Si on P's site in RuP3 (P-1) (site 2i at 0.16 0.78 0.34) was studied in r2SCAN with HSE06 band edges, where its (−1/0) thermodynamic transition level above the valence band edge equals 0.04 eV and its (−1/0) thermodynamic transition level below the conduction band edge equals 1.89 eV.
Within r2SCAN+rVV10, the triclinic C₁₈H₁₆CdN₁₄O₂ (21̄0) surface (P1̄) (top layer H, then H₃N, from the bulk band edges) is found to have a valence band maximum below the vacuum level of 6.3 eV.